Calculated properties

α-cristobalite SiO$_{2}$(101) surface with 4.9 single silanol groups per nm², band of the O-H stretch of hydrogen-bonded OH bonded to Hf (one mode per cell) at the reacting site before the step O-Hf(C5H5)(OH)2* + H2O → O-Hf(OH)3* + CpH (earlier: HfCp(NMe2)3 binds at O-H and loses NMe2 as HNMe2, then H2O replaces the grafted group's NMe2 with OH, releasing HNMe2 (twice)), A$_{cell}$ = 1.6 nm²
functional: DFT-PBEsol
remark: such values missed their lab check in r2SCAN+rVV10
harm. freq.: 3412 cm-1